DFT results

According to GGA-PBEsol, a neutral Ga vacancy (VGa) in MgGaSnN3 in Cc (36 atoms per supercell) has a M_tot per cell of 3 Bohr magnetons and a largest atomic spin magnetic moment of 0.624 Bohr magnetons.